Task: estimate the DFT-r2SCAN result for tetragonal lead(II) titanate.
Answer: Fröhlich coupling constant for electrons 2.50, binding energy of the large electron polaron 165.7 meV, Fröhlich hole–LO-phonon coupling constant α 1.60, E$_{b}$ of the large hole polaron 106.0 meV, high-frequency relative permittivity used in polaron modelling 5.94 and static dielectric constant ε$_{0}$ in the Fröhlich polaron model 40.1

Task: estimate the anisotropic Eliashberg theory in PBEsol result for Ba4AuHgSb2 (P4/mmm).
Answer: critical temperature within the anisotropic Migdal–Eliashberg formalism 2.4 K

Q: What does evGW0 give for Ge2ICl3 (Cm)?
A: The theoretical energy gap is 2.66 eV.

Task: estimate the DFT-HSE06 result for boron orthophosphate (Pa$\bar{3}$).
Answer: theoretical energy gap 9.20 eV

Q: What does DFT-PBEsol give for lithium indium disulfide (Pmc2$_{1}$)?
A: The formation energy from the elements is -0.94 eV/atom.

Task: estimate the vdW-DF3-opt2 result for ordered Cd$_{0.5}$Zn$_{0.5}$BeTe$_{2}$ (I$\bar{4}$).
Answer: density 5.51 g/cm³ and energy relative to competing phases 18 meV per atom

Q: What does DFT-HSE06 give for NbBaO$_{2}$N (Ima2)?
A: The formation energy from the elements is -2.33 eV/atom.

Q: What does DFT-r2SCAN give for caesium thorate (P6$_{3}$/mcm)?
A: The density is 6.43 g/cm³, the energy relative to competing phases is 111 meV per atom and the atomisation energy per atom is 5.22 eV/atom.
Measurements on Cs2ThO3 (cubic) find a density of 6.349 g/cm³ (theoretical (X-ray) density).

Q: What does r2SCAN with independent particles and HSE06's gap, at long wavelengths give for ZnRb$_{2}$O$_{2}$ (Cmcm) (gap: HSE06, wavelength: 589, thickness: 500)?
A: The index of refraction n(λ → ∞) at the independent-particle level is 1.76 and the zero-frequency birefringence at the independent-particle level is 0.135.

Task: estimate the DFT-HSE06 result for CaBaGe (Pnma).
Answer: theoretical energy gap 0.67 eV

Task: estimate the PET-OMAD, harmonic, on a structure that the potential relaxed and DFT didn't result for Na2HgGe (Cmcm) (element: Na).
Answer: minimum optical mode frequency at Γ from a machine-learning force field (MLFF, imaginary modes negative) 35 cm^-1, ω$_{max}$(Γ) (MLIP, no LO-TO splitting) 212 cm^-1, MLIP-predicted frequency of the softest cell-doubling mode (negative for an unstable mode) 26 cm^-1, frequency of the most unstable phonon mode with a machine-learned interatomic potential (negative, or 0 if all modes are stable) 0 cm^-1, highest phonon wavenumber calculated with a machine-learning force field 214 cm^-1 and mean phonon frequency ⟨ω⟩ (MLIP) 108 cm^-1

Task: estimate the r2SCAN, of the electrons alone, at long wavelengths result for Bi$_{3}$CsS$_{5}$ (Pnma).
Answer: optical birefringence 0.457 and n 2.924

Q: What does r2SCAN with independent particles and r2SCAN's gap, at long wavelengths give for chalcopyrite ZnSiSb$_{2}$?
A: The zero-frequency birefringence at the independent-particle level is 0.040 and the index of refraction n(λ → ∞) at the independent-particle level is 3.81.

Task: estimate the DFT-r2SCAN result for HfAl2 (Fd-3m).
Answer: room-temperature resistivity 23.3 uOhm cm

Task: estimate the r2SCAN+rVV10 result for Sn$_{5}$Cs (P6/mmm).
Answer: formation energy from the elements -0.10 eV/atom

Q: What does r2SCAN+rVV10 give for Ta$_{2}$BBr$_{2}$ (P$\bar{3}$m1)?
A: The density is 9.41 g/cm³, the energy relative to competing phases is 57 meV per atom, the atomisation energy per atom is 6.08 eV/atom and the DOS at the Fermi level is 0.19 per eV per atom.

Task: estimate the DFT-HSE06 result for GaGeSbO$_{6}$ (P312).
Answer: theoretical energy gap 3.50 eV

Task: estimate the DFT-r2SCAN result for LiBiO2 (Ibam).
Answer: m$_{e}$* 0.37 m₀

Task: estimate the DFT-r2SCAN result for hexagonal tantalum diboride.
Answer: room-temperature resistivity 11.8 uOhm cm
When TaB2 (P6/mmm) is measured, the resistivity is 14 μΩ cm (298 K, probably sintered sample).

Task: estimate the DFT-HSE06 result for RhAsTe (P2$_{1}$3).
Answer: theoretical smallest direct band-gap energy E$_{g}$,dir 1.38 eV and bandgap calculated with spin–orbit coupling (SOC) 0.97 eV

Q: What does DFT-r2SCAN give for Sc$_{2}$MgO$_{4}$ (Pnma)?
A: The cell volume per atom is 10.9 Å³ per atom.

Task: estimate the DFT-r2SCAN result for caustic soda (Pbcm).
Answer: C$_{V}$ per unit volume at 298 K (r²SCAN, harmonic) 3.04 MJ/(m³·K)

Task: estimate the r2SCAN+rVV10, for the best-conducting or the mean polarisation result for K3Cu4S4 (P2/m).
Answer: lowest plasmon energy for the electric field along the most conductive direction or averaged over directions 1.61 eV

Task: estimate the phonons alone in PBEsol, at 300 K result for ordered Mg$_{0.5}$Zn$_{0.5}$Rh (Fm$\bar{3}$m).
Answer: electronic mean free path ℓ at room temperature 12.2 nm